Calculated properties

| Compound | Case | Theory | Remark | Reaction energy of the ligand's uptake [eV] |
|---|---|---|---|---|
| fluorinated monoclinic HfO2(-111), with 18.3 F per nm² | reaction Hf(NH2)* + F* + NH3(g) → Hf(NH2)2* + HF(g) at a top Hf atom (originally bonded to 6 F; already out on the surface, 6.3 Å from its lattice site), in a rebuilt form of the surface, 1.31 nm² cell | RPBE//r²SCAN+rVV10 | not checked against measurements; the surface has many rebuilt forms, and lower ones may exist; the surface is metastable, as it has a lower form | 1.93 |
| (111) surface of BaF₂ | reaction Ba* + NH3(g) → Ba(NH3)* at a top Ba atom (originally bonded to 7 F), 1.48 nm² cell | HSE06-D3(BJ)//r²SCAN+rVV10 | not checked against measurements | -0.49 |
| HfOF₂ in amorphous form | reaction Hf(PMe3)* + PMe3(g) → Hf(PMe3)2* at a top Hf atom (originally bonded to 6 F), 1.39 nm² cell | r²SCAN+rVV10 | not checked against measurements; a state may be metastable; one site of one small amorphous model | -1.22 |
| β-ZrF₄(100) with one added ZrF₄ unit | reaction Zr(tfac)3* + F* + Htfac(g) → Zr(tfac)4* + HF(g) (tfac = trifluoroacetylacetonate) at the added Zr atom (originally bonded to 6 F), 1.54 nm² cell | ωB97M-V//r²SCAN+rVV10 | not checked against measurements; a state may be metastable; crowded by its periodic images | 0.79 |